DFT results

a-SiO2 with an OH site density of 4.1 sites/nm², reaction PhSH → SPh* + H* (by S-H scission, opening one of the surface's Si-O bonds; PhSH = benzenethiol), 1.45 nm² supercell by HSE06-D3(BJ)//r2SCAN+rVV10 (remark: r2SCAN+rVV10 missed its lab check on barriers; one patch of a glass that a learned potential made; the slab has a lower form) → surface reaction barrier starting from the adsorbed state 1.57 eV, energy of the transition state with respect to the separated reactants 0.46 eV
a-HfO2 with an OH site density of 6.7 sites/nm², reaction O-H* + Hf(NEtMe)4 → O-Hf(NEtMe)3* + HNEtMe (Hf(NEtMe)4 = tetrakis(ethylmethylamido)hafnium) at a full inhibitor layer of trimethoxy(propyl)silane (bound by Si(nPr)(OMe)3 + H* → SiC5H13O2* + CH4O; 2.5 per nm²), less one molecule per cell,, 1.19 nm² supercell by r2SCAN+rVV10 (remark: not checked against measurements; crowded by its periodic images; one patch of a glass that a learned potential made) → surface reaction barrier starting from the adsorbed state 1.30 eV
a-Al2O3 with an OH site density of 7.2 sites/nm², reaction SiMe2(tBu)(NMe2) → SiMe2(tBu)* + NMe2* (SiMe2(tBu)(NMe2) = (tert-butyl)(dimethylamino)dimethylsilane), 1.11 nm² supercell by rev-vdW-DF2//r2SCAN+rVV10 (remark: r2SCAN+rVV10 missed its lab check on barriers; a lower path may exist; one patch of a glass that a learned potential made; other bonds change too; the slab has a lower form) → surface reaction barrier starting from the adsorbed state 2.08 eV, energy of the transition state with respect to the separated reactants 1.10 eV
Si(100)-(2×1), with one H on each dimer atom, reaction Si-H* + HfCl4 → Si-HfCl3* + HCl, 1.18 nm² cell by r2SCAN+rVV10 (remark: this method missed its lab check on barriers) → surface reaction barrier starting from the adsorbed state 1.70 eV, energy of the transition state with respect to the separated reactants 1.24 eV
adsorbate-free amorphous InGaZnO4, etch step (*Cl)(*O)2ZnCl → the surface without it + ZnCl2(g) (ZnCl2 leaving; once the site has reacted with 2 HCl), 1.16 nm² surface cell by rev-vdW-DF2//r2SCAN+rVV10 (remark: not checked against measurements; one patch of a glass that a learned potential made; the products lie above the transition state; the saddle covers only part of the step) → activation energy Ea 0.06 eV
amorphous SiOₓ with x = 1.5 (modelled as Si44O66), reaction Si-Si + H2O → Si-OH + H-Si of one molecule with one Si-Si bond, at the bond with the lowest transition state found by rev-vdW-DF2 on r2SCAN+rVV10 geometries (remark: barely checked against measurements; the glass is a bond-switching model; probably about 0.2 eV too low, to judge by coupled cluster on molecules) → activation energy Ea from the lowest-energy pre-reaction state at the bond 1.26 eV
hydroxylated monoclinic ZrO2(-111) facet bearing 4.5 bridging OH groups per square nanometer, reaction O-H* + Hf(NEtMe)4 → O-Hf(NEtMe)3* + HNEtMe (Hf(NEtMe)4 = tetrakis(ethylmethylamido)hafnium), 1.33 nm² supercell by HSE06-D3(BJ)//r2SCAN+rVV10 (remark: r2SCAN+rVV10 missed its lab check on barriers; includes a rearrangement of the surface) → surface reaction barrier starting from the adsorbed state 0.27 eV
bare rutile TiO2(110), etch step F2(g) → F (on 1 O) + F (on 1 Ti) (F2 breaking its F-F bond), 1.15 nm² cell by HSE06-D3(BJ)//r2SCAN+rVV10 (remark: not checked against measurements; a barrierless path may exist; sensitive to the slab's thickness) → E(TS) − E(adsorbed state) 0.15 eV, ETS − E_separated reactants 0.01 eV, backward reaction barrier 2.56 eV, highest overall barrier between any state and a later state on the energy profile 0.15 eV
bare Ru(0001), reaction Mo(NtBu)2(NMe2)2 → Mo(NtBu)2(NMe2)* + NMe2* (Mo(NtBu)2(NMe2)2 = bis(tert-butylimido)bis(dimethylamido)molybdenum), 1.57 nm² cell by rev-vdW-DF2//r2SCAN+rVV10 (remark: r2SCAN+rVV10 missed its lab check on barriers; a higher saddle may lie on the way; the saddle covers only part of the step; the saddle may be that of another motion) → surface reaction barrier starting from the adsorbed state 0.02 eV, energy of the transition state with respect to the separated reactants -3.36 eV, maximum activation energy from any minimum along the reaction path 0.11 eV
otherwise clean Si0.5Ge0.5(001)-2×1, strained to the lattice of Si (−2.0%), reaction SiCl2* → SiCl* + Cl* (decomposition of an adsorbed fragment; the group's Cl moves to a surface Si atom that is two bonds from its site) bridging the two atoms of one dimer (Si and Si), 2.36 nm² cell by RPBE//r2SCAN+rVV10 (remark: r2SCAN+rVV10 missed its lab check on barriers; one random arrangement of the alloy) → reaction barrier 0.49 eV, backward reaction barrier 0.46 eV
Mo(110) bearing 3.6 terrace F per nm², etch step *MoF4 + *F → MoF5(g) (the Mo is an adatom, and takes F from the terrace), 1.12 nm² surface cell by r2SCAN+rVV10 (remark: not checked against measurements; a higher saddle may lie on the way) → activation energy Ea 0.95 eV, reverse barrier height referenced to the adsorbed products 0.16 eV
clean (111) surface of copper, reaction SiH3(nBu) → C4H11Si* + H* (by C-H scission; SiH3(nBu) = butylsilane), 0.88 nm² supercell by optB88-vdW//r2SCAN+rVV10 (remark: r2SCAN+rVV10 missed its lab check on barriers) → surface reaction barrier starting from the adsorbed state 1.36 eV, energy of the transition state with respect to the separated reactants 0.89 eV
a-Si3N4 surface bearing 4.3 NH2 groups and 4.3 NH groups per nm², reaction N-H* + SiH4 → N-SiH3* + H2, 1.16 nm² supercell by optB88-vdW//r2SCAN+rVV10 (remark: r2SCAN+rVV10 missed its lab check on barriers; its edge-sharing tetrahedra may be unusually reactive; one patch of a glass that a learned potential made; the saddle may be that of another motion; the slab has a lower form) → surface reaction barrier starting from the adsorbed state 1.51 eV, energy of the transition state with respect to the separated reactants 1.07 eV
clean GaAs(001)-β2(2×4), reaction H2(g) → H* + H* (dissociative adsorption) at the two atoms of one dimer (bare As and bare As), the dimer is a top one, 2.55 nm² cell by ωB97M-V//r2SCAN+rVV10 (remark: r2SCAN+rVV10 missed its lab check on barriers) → barrier height referenced to the adsorbed state 3.08 eV, ETS − E(separated reactants) 2.97 eV, backward reaction barrier 1.98 eV, energetic span δE, max(Ej − Ei) with state j after state i 3.08 eV
Ge(111):H (1 H per top Ge), etch step (*Ge)3GeF + HF(g) + H2O(g) → (*Ge)2GeF2 + *GeH + H2O(g) (HF breaking the Ge-Ge back bond, with H2O as the proton's relay), 1.25 nm² surface cell by HSE06-D3(BJ)//r2SCAN+rVV10 (remark: r2SCAN+rVV10 missed its lab check on barriers) → E_act (adsorbed reactants → TS) 2.55 eV, energy of the transition state with respect to the infinitely separated reactants 1.65 eV, reverse activation barrier with respect to the adsorbed final state 1.48 eV
H-saturated 4H-SiC(0001) with single-bilayer steps, reaction H(g) + H* → H2(g) (abstraction by a radical) at a surface C atom at a step's edge, 2.62 nm² surface cell by r2SCAN+rVV10 (remark: this method missed its lab check on barriers) → barrier height referenced to the adsorbed state 0.20 eV, ETS − E(separated reactants) 0.11 eV, Eb,rev referenced to the adsorbed products 0.41 eV, overall barrier height, largest energy difference between any state and a later, higher one, counting desorption 0.20 eV
fluorinated β-Ga2O3(010), θ(F) = 11.6 nm⁻², ligand transfer F* + SnCl4 → Cl* + SnFCl3, which hands Cl to a top Ga atom (originally bonded to 3 F and 2 O), 1.37 nm² surface cell by ωB97M-V//r2SCAN+rVV10 (remark: r2SCAN+rVV10 missed its lab check on barriers; a higher saddle may lie on the way; a lower path may exist; the barrier may be largely the molecule's release from another site; the surface is metastable, as it has a lower form) → E(TS) − E(adsorbed state) 0.61 eV, ETS − E_separated reactants -0.73 eV, reverse barrier height referenced to the adsorbed products 0.77 eV, maximum energy climb along the path through desorption, from any state to a later one 1.47 eV